{"compound": "C12H11Cl3CoN6", "space_group": "P-1", "system": "external pressure of 1 GPa", "method": "r²SCAN+D3(BJ)", "maximum spin magnetic moment on a single atom [μ_B]": 2.460}
{"compound": "Sr2Sn2SeS3", "space_group": "I4/mmm", "method": "WC", "remark": "doubtful: it includes the strain energy of another functional's geometry", "heat of formation [eV atom⁻¹]": -1.43}
{"compound": "NaNi2Ga", "space_group": "P63/mmc", "method": "PBEsol+SOC", "average DOS within approximately ±0.2 eV of the Fermi level [states/eV per atom]": 0.598}
{"compound": "C10H12N2O8S2", "space_group": "P-1", "system": "biaxially strained by +1% in the (001) plane", "method": "HSE06+D3", "a [angstrom]": 6.803, "b lattice parameter [angstrom]": 7.110, "c-axis lattice parameter [angstrom]": 7.929, "crystallographic density Dx [g/cm³]": 1.654, "mean nearest-neighbor separation [angstrom]": 1.180, "shortest H nearest-neighbour distance [angstrom]": 1.038}
{"compound": "Mg3Hg2S4Te", "space_group": "Imm2", "method": "HSE06", "calculated bandgap [eV]": 1.17}
{"compound": "Sc2IrCo", "space_group": "I41/amd", "method": "PBEsol", "crystallographic density Dx [g/cm³]": 9.145, "mean nearest-neighbor separation [angstrom]": 2.704, "a [angstrom]": 6.271, "c-axis lattice parameter [angstrom]": 12.60}
{"compound": "SrLa3Mg4", "space_group": "P4/mmm", "method": "HSE06", "calculated bandgap [eV]": 0.00}
{"compound": "CdGaPTe", "space_group": "R3m", "method": "LDA", "remark": "doubtful: it includes the strain energy of another functional's geometry", "heat of formation [eV atom⁻¹]": -0.21}